Calculated properties

amorphous In-Ga oxide (In:Ga = 1:5), O atom (bonded to 3 Ga; 1.87 Å from the defect) at interstitial H (charge -1; as a hydroxyl; nearest metals Ga at 2.5 Å, Ga at 2.5 Å, Ga at 2.6 Å, Ga at 2.6 Å and Ga at 3.0 Å) by LAK on r²SCAN geometries (remark: such values missed their lab check; a learned potential made the glass; metals trap two of the electrons, and in HSE06 such forms are almost never as stable as charge +1) => nuclear quadrupole coupling constant C_Q of ¹⁷O 3.34 MHz
amorphous Ga-Zn-O with Ga:Zn = 5:1, O atom (bonded to 3 Ga at 1.83 to 1.89 Å) (the lower in coupling of 2 such), quenched structure 8, no defects by HSE06 on r²SCAN geometries (remark: such values missed their lab check; a learned potential made the glass) => nuclear quadrupole coupling constant C_Q of ¹⁷O 6.33 MHz